Computed values

Formula, Case, Theory, Remark, Result
amorphous InGaZnO4 surface with 6.9 OH groups per nm², "band of the Ga-O stretch of O bonded to Ga and Si (mixed with the Si-O stretch of O bonded to Ga and Si; 2 modes per cell) at the reacting site after the step O-H* + O-SiH2(NEt2)* → (O)2SiH2* + HNEt2 (earlier: SiH2(NEt2)2 binds at O-H and loses NEt2 as HNEt2), 1.2 nm² cell", rev-vdW-DF2, "not checked against measurements; one small patch, and a learned potential made the glass; the product may have lower forms", "infrared intensity I⊥ (per cell, field perpendicular to the surface plane) 15 km/mol"
α-cristobalite SiO2(101) surface with 4.9 single silanol groups per nm², "band of the Si-O stretch of OH bonded to Si (mixed with the bend of OH bonded to Si; motion of the slab's own bonds; 5 modes per cell) at the reacting site before the step Hf-O-H* + AlMe3 → Hf-O-AlMe2* + CH4 (earlier: HfCl4 binds at O-H and loses Cl as HCl, then H2O replaces the grafted group's Cl with OH, releasing HCl (three times)), 1.6 nm² cell", r2SCAN+rVV10, not checked against measurements, "infrared intensity I⊥ (per cell, field perpendicular to the surface plane) 290 km/mol"
OH-terminated α-Al2O3(0001) with 15.3 bridging OH nm⁻², "band of the O-H stretch of hydrogen-bonded OH bonded to two Al (one mode per cell) at the reacting site after the step O-H* + Ru(EtCp)2 → O-Ru(EtCp)* + EtCpH, 1.4 nm² cell", rev-vdW-DF2, not checked against measurements; the product may have lower forms, "infrared intensity I⊥ (per cell, field perpendicular to the surface plane) 0.1 km/mol"
pristine Ru(0001), "band of the antisymmetric C-H stretch of CH3 bonded to N (2 modes per cell) at the reacting site after the step NMe2* → NMe* + CH3* (earlier: NMe2 is adsorbed alone), 1.0 nm² cell", r2SCAN+rVV10, not checked against measurements; the product may have lower forms, "infrared intensity I⊥ (per cell, field perpendicular to the surface plane) 0.0 km/mol"
pristine Mo(110), "band of the wag of CH2 bonded to C and three Mo (mixed with the wag of CH2 bonded to C and two Mo; one mode per cell) at the reacting site after the step Et* → CH2=CH2* + H* (earlier: Et is adsorbed alone), 1.1 nm² cell", r2SCAN+rVV10, not checked against measurements; the product may have lower forms, "infrared intensity I⊥ (per cell, field perpendicular to the surface plane) 0.0 km/mol"
(2×1)-reconstructed Si(001) with all other surface sites left bare, "band of the symmetric Si-H stretch of SiH2 bonded to two Ge (one mode per cell) at the reacting site before the step SiH2* → SiH* + H* (bridging neighbouring atoms of two dimers in one row (Ge and Ge)), 2.4 nm² cell", DFT (PBEsol), not checked against measurements, "infrared intensity I⊥ (per cell, field perpendicular to the surface plane) 31 km/mol"
bare Ir(111), "band of the C-C stretch of CH bonded to two C and Ir (mixed with the bend of CH bonded to two C and Ir; skeletal bend at Ir bonded to two C and 9 Ir; the lower in wavenumber of 2 such; one mode per cell) at the reacting site before the step C5H5* + H* → CpH (earlier: CpH dissociates at a bond to H), 1.0 nm² cell", DFT (PBEsol), not checked against measurements, "infrared intensity I⊥ (per cell, field perpendicular to the surface plane) 0.6 km/mol"
pristine Al(111), "band of the symmetric C-H stretch of CH3 bonded to N (2 modes per cell) at the reacting site after the step SiMe3* → SiMe2* + Me* (earlier: SiMe3(NMe2) dissociates at its bond to NMe2), 1.1 nm² cell", r2SCAN+rVV10, not checked against measurements; the product may have lower forms, "infrared intensity I⊥ (per cell, field perpendicular to the surface plane) 7.7 km/mol"
"monoclinic HfO2(001) after amination, bearing bridging NH2 at 3.8 nm⁻² and bridging OH at 3.8 nm⁻²", "band of the twist of NH2 bonded to two Hf (mixed with the wag of NH2 bonded to two Hf; 3 modes per cell) at the reacting site before the step N-H* + HfCl4 → N-HfCl3* + HCl, 1.1 nm² cell", DFT (PBEsol), "not checked against measurements; rough, from few k-points", sum of the two in-plane components of the infrared intensity per cell 120 km/mol
β-Si3N4(0001) with NH2 and NH coverages of 6.0 and 6.0 nm⁻², "band of the wag of NH2 bonded to Si (mixed with the bend of NH bonded to two Si; one mode per cell) at the reacting site after the step Ru(chd)(CO)3 → Ru(chd)(CO)2* + CO (chd = 1,3-cyclohexadiene), 1.5 nm² cell", rev-vdW-DF2, "not checked against measurements; the product may have lower forms; less sure, as it couples to atoms that were held", "infrared intensity I⊥ (per cell, field perpendicular to the surface plane) 5.7 km/mol"
TiN(100) (bare), "band of the rock of CH3 bonded to Si (the 3rd highest in wavenumber of 3 such; one mode per cell) at the reacting site after the step SiMe3Cl → SiMe3* + Cl*, 1.2 nm² cell", r2SCAN+rVV10, not checked against measurements; the product may have lower forms, "infrared intensity I⊥ (per cell, field perpendicular to the surface plane) 0.0 km/mol"